## 4H-CSi in P6$_3$mc, #186, P-B pair (P$_{Si}$–B$_{C}$), 4H, q = 0, point group C3v
RPBE at r²SCAN's lattice results
mean distance from P to 3 C neighbours (for the defect's P): 1.838 Å
bond length B-P (at the defect): 1.849 Å